First-principles data

1. CH₃CHOH(ads) on O-precovered Ru(0001) with an O areal density of 9.8 × 10^14 cm⁻², 1.02 nm² of surface per periodic cell: RPBE//rev-vdW-DF2 (remark: the same calculation in rev-vdW-DF2 missed its lab check on clean surfaces) ΔE_f (vs. CH₄(g), H₂O(g), H₂(g)) 2.85 eV, change in adsorption energy relative to the clean surface (positive = weaker binding) 0.39 eV
2. a Si vacancy near the interface of SiO2 on Si0.75Ge0.25(001) strained to Si, 3.5 Å into the Si0.75Ge0.25 from interface 1, at a site bonded to 1 Ge + 3 Si, Fermi level at the VBM of Si0.75Ge0.25, against Si: HISS (remark: one site in one model; a nearby site is lower; a lower state of another sort isn't counted; not checked against measurements) formation energy (q = +1) 4.61 eV, formation energy (q = -2) 6.18 eV
3. Ga-site W near the a-Al₂O₃/a-InGaZnO₄ interface, 0.6 Å into the amorphous InGaZnO4 from interface 2, at a site bonded to 5 O, Fermi level at the VBM of amorphous InGaZnO4, against bcc W and α-Ga: HISS (remark: one site in one model; not converged with the cell's size; a hybrid's energy for a metal is a doubtful reference; not checked against measurements) formation energy (q = 0) 1.34 eV
4. Ru(PF₃)₂ on Ru/Si-terminated RuSi(110) (CsCl type) with 14.4 Si/nm² precoverage, 0.97 nm² of surface per periodic cell: r²SCAN+rVV10//rev-vdW-DF2 (remark: the same calculation in rev-vdW-DF2 missed its lab check on clean surfaces; the surface itself rearranges; the layer rearranges into a higher form than its reference, and a lower one may exist) reaction energy to form it from solid ruthenium and gaseous HF, PH₃ and H₂ -6.19 eV, change in adsorption energy relative to the clean surface (positive = weaker binding) -1.01 eV
5. IrO(MeCp) adsorbed on Ir(100): r²SCAN+rVV10//rev-vdW-DF2 (remark: the same calculation in rev-vdW-DF2 missed its lab check; an adsorbate's ring lies on the surface, and has nearly left its metal) reaction energy to form it from solid iridium and gaseous CH₄, H₂O and H₂ 5.46 eV
6. In-site Mg near the a-HfO₂/a-In₃GaZn₂O₈ interface, 1.1 Å into the amorphous In3GaZn2O8 from interface 2, at a site bonded to 6 O, Fermi level at the VBM of amorphous In3GaZn2O8, against hcp Mg and tetragonal In: r²SCAN (remark: one site in one model; not checked against measurements) formation energy (q = -1) -0.28 eV
7. interstitial oxygen near the interface between SiO₂ and Si(111), 5.6 Å from interface 2 on the amorphous SiO₂ side, Fermi level at the Si VBM, O₂ molecules as reference, 2 Si neighbours (q = 0), 2 Si neighbours (q = -2): HISS (remark: one site in one model; the defect moves or rebonds away from this site; not checked against measurements) formation energy (q = 0) 1.46 eV, formation energy (q = -1) 1.87 eV
8. an N vacancy near the interface of Si3N4 on GaN(1-100), 2.5 Å into the amorphous Si3N4 from interface 2, at a site bonded to 3 Si, Fermi level at the VBM of GaN, against N2 molecules: r²SCAN (remark: one site in one model; not converged with the cell's size; not checked against measurements) formation energy (q = +3) -1.16 eV
9. cyclo[CH₂CH₂CHCHCH] adsorbate on Si-terminated ZrSi₂(021), Miller indices for c < a < b: r²SCAN+rVV10//rev-vdW-DF2 (remark: the same calculation in rev-vdW-DF2 missed its lab check) formation energy referenced to gas-phase CH₄ and H₂ 4.64 eV
10. an O vacancy near the interface of Al2SiO5 on GaN(0001), 1.5 Å into the amorphous Al2SiO5 from interface 2, the N face, (000-1), of GaN against Al2SiO5, at a site bonded to 2 Al + 1 Si, Fermi level at the VBM of GaN, against O2 molecules: r²SCAN (remark: one site in one model; the defect moves or rebonds away from this site; its rebonding leaves an atom further out short of a bond; a lower structure may be missing; not checked against measurements) formation energy (q = +2) 0.50 eV
11. Ni(PF₃) adsorbed on Ni-terminated δ-Ni₂Si(100) (axes b < a < c) precovered with 15.3 Si per nm², 1.05 nm² of surface per periodic cell: r²SCAN+rVV10//rev-vdW-DF2 (remark: the same calculation in rev-vdW-DF2 missed its lab check on clean surfaces) reaction energy to form it from solid nickel and gaseous HF, PH₃ and H₂ -3.21 eV, change in adsorption energy relative to the clean surface (positive = weaker binding) -0.03 eV
12. interstitial O near the interface of amorphous Al2O3 on amorphous SiO2, 5.6 Å into the amorphous SiO2 from interface 1, bonded to 1 O + 1 Si at charge +1, bonded to 2 Si at charge -2, Fermi level at the VBM of amorphous Al2O3, against O2 molecules: r²SCAN (remark: one site in one model; not checked against measurements) formation energy (q = -2) 5.24 eV
13. Hf(NH2)(HF)F2 adsorbed on Hf/N-terminated HfN(100): rev-vdW-DF2 (remark: this method missed its lab check; some starts fell apart, so it may be short-lived) reaction energy to form it from solid hafnium and gaseous HF, NH₃ and H₂ -6.21 eV
14. C on Si's site near the interface of nitrided SiO2 on the polar faces of 4H-SiC, 6.4 Å into the 4H-SiC from interface 2, the C face, (000-1), of 4H-SiC against nitrided SiO2, at a site bonded to 4 C, Fermi level at the VBM of 4H-SiC, against graphite and Si: HISS (remark: one site in one model; not checked against measurements) formation energy (q = 0) 4.19 eV
15. Ni(CH₂CHCH) on Al-terminated Ni₂Al₃(10-11): rev-vdW-DF2 (remark: this method missed its lab check) formation energy referenced to solid Ni and gas-phase CH₄ and H₂ 1.96 eV
16. V_O in a-In-Mg-O (In:Mg = 5:1), site mean, E_F set to the CBM, μ = ½E(O₂): DD-PBE0 (remark: a learned potential made the glass; not checked against measurements; some of its traps are shallow in r2SCAN, and may ionise in a larger cell) defect formation energy, q = 0 3.33 eV
17. NH₂* on Rh(211) at an acac precoverage of 1.7 nm⁻², 1.78 nm² cell, acac: acetylacetonate: rev-vdW-DF2 (remark: this method missed its lab check on clean surfaces) formation energy referenced to gas-phase NH₃ and H₂ -0.92 eV
18. H_O in a-InTaO (In:Ta = 5:1), averaged across sites, E_F at the CBM, relative to half the O₂ and half the H₂ energies: r²SCAN (remark: a learned potential made the glass; not checked against measurements; single trapped electrons weren't searched, and may be lower in hybrids; at some sites another trap is over 1 eV lower) defect formation energy, q = -1 5.00 eV
19. an As vacancy near the interface of Al2O3 on Ga-terminated GaAs(001), 1.7 Å into the GaAs from interface 1, the upper cation-terminated (001) face of GaAs against Al2O3, at a site bonded to 4 Ga, Fermi level at the VBM of GaAs, against grey As: r²SCAN (remark: one site in one model; the defect moves or rebonds away from this site; includes a wider rearrangement of the stack; not checked against measurements) formation energy (q = 0) 3.09 eV
20. Al(iPr-amd)(CH3) adsorbed on Al/Cu-terminated η2-CuAl(001) (axes b < c < a), iPr-amd: N,N'-diisopropylacetamidinate: rev-vdW-DF2 (remark: this method missed its lab check) reaction energy to form it from solid aluminum and gaseous CH₄, NH₃ and H₂ 4.46 eV
21. cyclo[C(CHCH)CHCHCHCH]* on Al/Ru-terminated RuAl(110): rev-vdW-DF2 (remark: this method missed its lab check) formation energy referenced to gas-phase CH₄ and H₂ 6.03 eV
22. SiH₂F on Pt(111): rev-vdW-DF2 (remark: this method missed its lab check) ΔE_f (vs. HF(g), SiH₄(g), H₂(g)) -2.44 eV
23. interstitial O near the interface of Si4O5N2 on Si(001), 0.1 Å into the amorphous Si4O5N2 from interface 1, bonded to 2 Si at charge 0, bonded to 2 Si at charge -2, Fermi level at the VBM of Si, against O2 molecules: r²SCAN (remark: one site in one model; its rebonding leaves an atom further out short of a bond; not checked against measurements) formation energy (q = -1) -0.55 eV, formation energy (q = -2) -0.06 eV
24. near-interface interstitial H atom in the pseudomorphic Al₀.₅Ga₀.₅N-on-GaN(0001) stack, 2.7 Å into the GaN from interface 1, the Ga face, (0001), of GaN against Al0.5Ga0.5N, bonded to 1 N at charge +1, bonded to 3 Ga at charge -1, Fermi level at the VBM of GaN, against H2 molecules: HSE (remark: one site in one model; its depth differs with its charge; not checked against measurements) formation energy (q = -1) 5.01 eV